First-principles data

Within PBEsol, monoclinic Co3 Ni1 Ru1 Si10 [Cm, No. 8] (uniaxial ε_[010] = +2%, ε_⊥ = 0) is found to have a near-Fermi-level density of states (DOS, window half-width ≈ 0.4 eV) of 0.368 states/eV per atom, a strain energy of 4.412 meV/atom and an applied uniaxial stress (σ > 0 for tension) of 5.304 GPa.
Within TPSS, monoclinic Hf1 S8 V2 Zr1 [P2/m, No. 10] (+2.25% [010]/[100] shear strain) is found to have a near-Fermi-level density of states (DOS, window half-width ≈ 0.4 eV) of 0.462 states/eV per atom, a spin polarization near the Fermi level of 74.62 % and a max. atomic spin moment m_s of 1.097 μ_B.
orthorhombic Ca1 Ce1 Co1 O4 [Aem2, No. 39] was studied in PBEsol (remark: doubtful), where its near-Fermi-level density of states (DOS, window half-width ≈ 0.4 eV) equals 0.809 states/eV per atom and its spin polarization near the Fermi level equals 29.92 %.
Nb2RuCo3 [P63/mmc] was studied in WC, where its near-Fermi-level density of states (DOS, window half-width ≈ 0.4 eV) equals 1.405 states/eV per atom, its spin polarization near the Fermi level equals -7.81 % and its max. atomic spin moment m_s equals 0.460 μ_B.
Within r2SCAN, V6O7F5 [Amm2] (Amm2 order with 60% unlike pairs) is found to have a near-Fermi-level density of states (DOS, window half-width ≈ 0.4 eV) of 0.363 states/eV per atom, a spin polarization near the Fermi level of 100 % and a max. atomic spin moment m_s of 1.621 μ_B.
orthorhombic Nb1 O8 Ta1 W2 [Cmmm, No. 65] was studied in PBE, where its near-Fermi-level density of states (DOS, window half-width ≈ 0.4 eV) equals 0.368 states/eV per atom.
orthorhombic Fe1 Ni3 Si8 [Cmmm, No. 65] was studied in PBEsol, where its near-Fermi-level density of states (DOS, window half-width ≈ 0.4 eV) equals 0.220 states/eV per atom.
trigonal Ag5 F6 Li1 [P-3m1, No. 164] (-3% (0001) biaxial strain, out-of-plane dimension fixed) was studied in PBE, where its near-Fermi-level density of states (DOS, window half-width ≈ 0.4 eV) equals 0.073 states/eV per atom, its strain energy equals 10.56 meV/atom and its mean in-plane stress σ_∥ (positive = tensile) equals -3.775 GPa.
Ta3Nb5N8 [Imm2] (+2.4% uniaxial strain along [001], other dimensions held) was studied in PBE, where its near-Fermi-level density of states (DOS, window half-width ≈ 0.4 eV) equals 0.205 states/eV per atom, its strain energy equals 10.73 meV/atom and its applied uniaxial stress (σ > 0 for tension) equals 13.30 GPa.
Within PBEsol, monoclinic Mo1 Se5 Zr1 [Pm, No. 6] (at p = 2.5 GPa) (remark: doubtful: the cells may differ in a second way, such as a distortion that only some of them made, so their differences needn't come from the stated change) is found to have a near-Fermi-level density of states (DOS, window half-width ≈ 0.4 eV) of 0.473 states/eV per atom.
monoclinic H1 Ni1 O2 [C2/m, No. 12] was studied in LDA, where its near-Fermi-level density of states (DOS, window half-width ≈ 0.4 eV) equals 0.416 states/eV per atom and its max. atomic spin moment m_s equals 0.304 μ_B.
orthorhombic Mg14 Sb1 Sn1 [Amm2, No. 38] (-2.4% (001) biaxial strain) was studied in PBEsol, where its near-Fermi-level density of states (DOS, window half-width ≈ 0.4 eV) equals 0.435 states/eV per atom and its mean in-plane stress σ_∥ (positive = tensile) equals -2.244 GPa.
Within PBE, trigonal C5 Ge1 Si4 Sn2 [P3m1, No. 156] (+3% (0001) biaxial strain, out-of-plane dimension fixed) is found to have a near-Fermi-level density of states (DOS, window half-width ≈ 0.4 eV) of 0.090 states/eV per atom, a strain energy of 23.49 meV/atom and a mean in-plane stress σ_∥ (positive = tensile) of 8.801 GPa.
Within r2SCAN+D3(BJ)+SOC, trigonal C6 Hf1 Si3 Ta2 [P3m1, No. 156] is found to have a near-Fermi-level density of states (DOS, window half-width ≈ 0.4 eV) of 0.167 states/eV per atom.
Within WC, rhombohedral C4 Nb1 Ti7 [R3m, No. 160] (+2.4% (10-10) biaxial strain) is found to have a near-Fermi-level density of states (DOS, window half-width ≈ 0.4 eV) of 0.577 states/eV per atom.
monoclinic Mo7 N8 W1 [P2/m, No. 10] (uniaxial strain ∥ [100]: +3%) was studied in PBE, where its near-Fermi-level density of states (DOS, window half-width ≈ 0.4 eV) equals 0.424 states/eV per atom, its strain energy equals 13.80 meV/atom and its applied uniaxial stress (σ > 0 for tension) equals 14.08 GPa.
Within WC, TaNbCN [P3m1] is found to have a near-Fermi-level density of states (DOS, window half-width ≈ 0.4 eV) of 0.502 states/eV per atom.
cubic Li1 Mo2 O4 [Fd-3m, No. 227] was studied in PBEsol, where its near-Fermi-level density of states (DOS, window half-width ≈ 0.4 eV) equals 0.468 states/eV per atom.
Within LDA, GeBiGa3Te7 [P3m1] (remark: doubtful: the average over energy may be far from the value at the Fermi level itself, and can even change the other way) is found to have a near-Fermi-level density of states (DOS, window half-width ≈ 0.4 eV) of 0.367 states/eV per atom.
Within PBE, tetragonal Ca1 Mn2 Pb2 [I4/mmm, No. 139] (ferromagnetic (110) sheets with alternating magnetization) is found to have a near-Fermi-level density of states (DOS, window half-width ≈ 0.4 eV) of 0.712 states/eV per atom, a max. atomic spin moment m_s of 3.703 μ_B and an E − E_FM (FM-initialized reference) of -23.26 meV per Mn atom.
orthorhombic C1 Cr1 N1 Ti1 [Pmmm, No. 47] was studied in PBEsol, where its near-Fermi-level density of states (DOS, window half-width ≈ 0.4 eV) equals 0.243 states/eV per atom and its max. atomic spin moment m_s equals 2.048 μ_B.
Within PBE, tetragonal O9 Se1 W2 [P4/mmm, No. 123] (remark: doubtful: the average over energy may be far from the value at the Fermi level itself, and can even change the other way) is found to have a near-Fermi-level density of states (DOS, window half-width ≈ 0.4 eV) of 0.320 states/eV per atom.
Within r2SCAN, Ga6NP3Sb2 [P3m1] (on the lattice of Al6NP3Sb2) (remark: doubtful) is found to have a near-Fermi-level density of states (DOS, window half-width ≈ 0.4 eV) of 0.063 states/eV per atom.
tetragonal Cd1 Fe2 O8 Sb2 Sr2 [I4/mmm, No. 139] was studied in r2SCAN+rVV10 (remark: doubtful: the average over energy may be far from the value at the Fermi level itself, and can even change the other way), where its near-Fermi-level density of states (DOS, window half-width ≈ 0.4 eV) equals 0.276 states/eV per atom and its spin polarization near the Fermi level equals -49.59 %.